Simulation summary

La4Al2O9 (P2_1/c, monoclinic); DFT-r2SCAN; K_0: 118 GPa
V5Se2S6 (C2/m, monoclinic); DFT-r2SCAN; K_0: 71 GPa
Y4Ga3Si (Pmm2); DFT-r2SCAN; K_0: 77 GPa
BaAgAs2 (Cmcm); r2SCAN+rVV10; K_0: 61 GPa
La3ZnO (Cmcm, orthorhombic); r2SCAN+rVV10; K_0: 58 GPa
RhPCl2 (P3m1, trigonal); r2SCAN+rVV10; K_0: 42 GPa
BaAlGe3 (Fmm2); DFT-r2SCAN; K_0: 58 GPa
VCo4Ge2 (R-3m); DFT-r2SCAN; K_0: 166 GPa
Sr2VF7 (P2_1/c, monoclinic); r2SCAN+U; K_0: 81 GPa
ordered Sr0.8Ca0.2O (I4/m, tetragonal); DFT-r2SCAN; K_0: 97 GPa
Sc2NiIr (Fm-3m, cubic); DFT-r2SCAN; K_0: 147 GPa
WPt2 (Immm); DFT-r2SCAN; K_0: 316 GPa
YNiSi2 (R-3m, rhombohedral); DFT-r2SCAN; K_0: 127 GPa
ZrTaVO6 (P4_2nm, tetragonal); r2SCAN+U; K_0: 223 GPa
YScIn2Te4 (P2/m, monoclinic); r2SCAN+rVV10; K_0: 34 GPa
plumbous oxide (Pnma, orthorhombic); r2SCAN+rVV10; K_0: 27 GPa [measured: PbO (phase not stated): bulk modulus = 23.1 GPa]